Computed values

Calculations on triclinic InZn₃AgS₅ (P1) with G0W0 with spin-orbit coupling yield a theoretical energy band gap of 2.60 eV.